crystal	space group	case	method	remark	result
BaCa2F6	Immm	on the lattice of BaPb2F6	DFT-PBEsol	without LO-TO splitting	highest zone-center phonon 294 cm-1
BaZn2MgSi2O8	P-3	-	mBJ	doubtful	hole mass (harmonic mean over directions) 5.057 m_e